Task: estimate the rVV10 result for a neutral Ni-on-S antisite defect (Ni_{S}) in MnNiSTe (space group R3m) (supercell of 28 atoms).
Answer: D(E) averaged from about 0.4 eV below to about 0.4 eV above EF 0.622 states/eV per atom, spin polarisation near the Fermi level 28.52 %, M_tot per cell 24.95 μ_B and maximum atom-resolved spin moment 3.619 μ_B

Task: estimate the DFT-PBEsol result for Ni-site Li (Li_{Ni}) (site 3 of 4) in Ti2Co3Ni4Al5 (space group P4mm) (Li doping level: 12.5%).
Answer: D(E) averaged from about 0.4 eV below to about 0.4 eV above EF 0.683 states/eV per atom